wurtzite GaN with Ti on 12.5% of the cation sites and compensating vacancies on 4.17% of the cation sites, stress-free, one quasi-random Ga40Ti6N48 cell, uniform polarization reversal through the layered hexagonal structure by r2SCAN+rVV10 => mean anion shift relative to the cation sublattice 1.256 angstrom, effective anion charge averaged over the switching path -2.99 e
Cu(cyclo[CCHCHCHCH]) adsorbed on Al-terminated θ-CuAl2(001) by r2SCAN+rVV10//rev-vdW-DF2 (remark: the same calculation in rev-vdW-DF2 missed its lab check) => formation energy with Cu(s), CH$_4$(g) and H$_2$(g) as reference states 6.18 eV
second transition state in the aqueous cleavage of the Si-O bond of Si(CH3)3-OSiH3 (a cluster model of a low-k organosilicate) by OH⁻ with N(CH3)4⁺, 3 further explicit waters, etchant at 1 mol/L, its parts already together, associative path; at this point: Si-O breaks by ωB97M-V/SMD//B3LYP-D4 => WBI(Si–O_leaving) 0.18, IAO charge on the central Si atom 1.52 e, leaving-oxygen IAO charge -1.06 e
SiH2(NHtBu)2 adsorbed on amorphous SiO2 with 4.1 OH per nm², molecular adsorption, coverage 0.69 nm⁻² by RPBE-D3//r2SCAN+rVV10 (remark: the same calculation in r2SCAN+rVV10 missed its lab check; one small patch, and a learned potential made the glass; the surface is metastable, as it has a lower form) => adsorption energy E$_{ads}$ (negative = exothermic) -1.22 eV